Simulation summary

Within r2SCAN meta-GGA, S at the Σ13 (31$\bar{4}$0) symmetric tilt grain boundary about [0001] in hcp Ru (in the boundary plane on an Ru site, 1 solute per 0.83 nm²) (remark: this method missed its lab check) is found to have an E$_{seg}$ vs. substitutional solute in bulk Ru (E$_{seg}$ < 0: segregation favored) of -1.56 eV. Within RPBE, Nb at the Ru(0001)/Si-terminated 3C-SiC(111) coincidence interface (one impurity atom per 0.76 nm², near-coincidence match of 4:3 surface cells, in-plane rotation 30°, misfit accommodated by straining SiC 1.4% and 1.4%) (remark: not checked against measurements; an idealized interface, with no sites tried inside the SiC) is found to have an impurity segregation energy from substitutional solution in bulk ruthenium, energetically most favourable site (negative if bound) of -0.91 eV. chlorine at the coincidence-lattice interface between Ru(0001) and the Ta-terminated (0001) face of WC-type TaN (most favourable interstitial site, a single solute atom per 1.01 nm², 16:13 in-plane cell ratio, misoriented by 13.9°, TaN strained 2.2%/2.2%) was studied in r2SCAN meta-GGA (remark: not checked against measurements; an idealized interface, with no sites tried inside the TaN), where its E$_{seg}$ vs. substitutional solute in bulk Ru (E$_{seg}$ < 0: segregation favored) equals -0.88 eV. Ni segregated to the coincidence interface between Ru(0001) and O-terminated alpha-quartz SiO$_2$(0001) (most open Ru site substituted (one solute per 0.82 nm²), 13:4 commensurate cells, misorientation 13.9°, SiO$_2$ strains -0.9% and -0.9%) was studied in r2SCAN meta-GGA (remark: not checked against measurements; an idealized interface, with no sites tried inside the SiO2), where its E$_{seg}$ vs. substitutional solute in bulk Ru (E$_{seg}$ < 0: segregation favored) equals -0.51 eV.